Computed values

Crystal, Symmetry, Functional, Remark, Mixing energy relative to BaCo2P4 and SrCo2P4 in the I4/mmm structure [meV per atom]
Ba1 Co4 P8 Sr1, "P4/mmm, No. 123", LDA, doubtful: it includes the strain energy of another functional's geometry, 4.862